With DFT (r2SCAN), we obtain for ordered WS1.5Se0.5 [Imm2] (using the Sn2S3Se cell parameters) a mean nearest-neighbour (NN) spacing of 2.483 angstrom and a mean distance between the tungsten site and the 6 closest atoms of 2.566 angstrom. With DFT (r2SCAN), we obtain for Ti4VC4 [I4/m] (on the lattice of Ti4HfC4) a mean nearest-neighbour (NN) spacing of 2.074 angstrom and a mean distance between the vanadium site and the 4 closest atoms of 2.140 angstrom. Calculations on Ag2CdGeS4 [I-42m] (on the lattice of Ag2CdSnS4) with DFT (r2SCAN) yield a mean nearest-neighbour (NN) spacing of 2.396 angstrom and a mean distance between the germanium site and the 4 closest atoms of 2.265 angstrom. With DFT (r2SCAN), we obtain for Ca2Sn3Al [Cm] (on the lattice of Ca2Ga3Al) a mean nearest-neighbour (NN) spacing of 2.718 angstrom and a mean distance between the tin site and the 10 closest atoms of 3.039 angstrom. With DFT (r2SCAN), we obtain for V4ZnC2P [P-6m2] (using the V4AlC2P cell parameters) a mean nearest-neighbour (NN) spacing of 2.157 angstrom and a mean distance between the zinc site and the 12 closest atoms of 2.864 angstrom. Calculations on ordered In0.75Ga0.25As [R3m] (using the In3GaP4 cell parameters) with DFT (r2SCAN) yield a mean nearest-neighbour (NN) spacing of 2.485 angstrom and a mean distance between the arsenic site and the 4 closest atoms of 2.513 angstrom. With DFT (r2SCAN), we obtain for LT-TiPtGe ((001) biaxial strain, ε_∥ = +1.6%, ε_⊥ = 0) a mean nearest-neighbour (NN) spacing of 2.604 angstrom, a minimum first-shell distance around Pt of 2.604 angstrom and a largest Pt–ligand distance in the first coordination shell of 2.604 angstrom. Calculations on CuHg2AlS4 [I-42m] (on the lattice of CuHg2AlSe4) with DFT (r2SCAN) yield a mean nearest-neighbour (NN) spacing of 2.453 angstrom and a mean distance between the sulfur site and the 4 closest atoms of 2.550 angstrom. Calculations on Nb4C2SiSn [P-6m2] (using the Hf4C2SiSn cell parameters) with DFT (r2SCAN) yield a mean nearest-neighbour (NN) spacing of 2.425 angstrom and a mean distance between the niobium site and the 3 closest atoms of 2.246 angstrom. With DFT (r2SCAN), we obtain for NaMgAgF6 [P312] (on the lattice of NaMgCuF6) a mean nearest-neighbour (NN) spacing of 1.994 angstrom and a mean distance between the silver site and the 6 closest atoms of 2.063 angstrom. Calculations on CdAlGaSe3Te [P1] ((100) biaxial strain, ε_∥ = +3%, ε_⊥ = 0) with DFT (r2SCAN) yield a mean nearest-neighbour (NN) spacing of 2.498 angstrom, a minimum first-shell distance around Ga of 2.446 angstrom and a largest Ga–ligand distance in the first coordination shell of 2.630 angstrom. Calculations on InGeSbSe4 [R3m] (shear strain of +6.75% between the [11-20] and [0001] directions) with r²SCAN+rVV10 yield a mean nearest-neighbour (NN) spacing of 2.680 angstrom, a minimum first-shell distance around In of 2.662 angstrom and a largest In–ligand distance in the first coordination shell of 2.974 angstrom. With rVV10, we obtain for Mo2TiSe6 [C2/m] (using the Zr2TiSe6 cell parameters) a mean nearest-neighbour (NN) spacing of 2.599 angstrom and a mean distance between the molybdenum site and the 6 closest atoms of 2.676 angstrom. With DFT (r2SCAN), we obtain for Ti4Bi2Sb5As [Amm2] (+2.4% biaxial strain in the (010) plane, other dimensions held) a mean nearest-neighbour (NN) spacing of 2.897 angstrom, a minimum first-shell distance around Bi of 2.882 angstrom and a largest Bi–ligand distance in the first coordination shell of 3.031 angstrom. Calculations on CaSb2HfO6 [R3] (using the CaSb2TiO6 cell parameters) with DFT-PBEsol yield a mean nearest-neighbour (NN) spacing of 2.051 angstrom and a mean distance between the hafnium site and the 6 closest atoms of 2.090 angstrom. With DFT (r2SCAN), we obtain for YNi3ZnAl [P2/m] (using the CaNi3ZnAl cell parameters) a mean nearest-neighbour (NN) spacing of 2.525 angstrom and a mean distance between the yttrium site and the 18 closest atoms of 3.126 angstrom.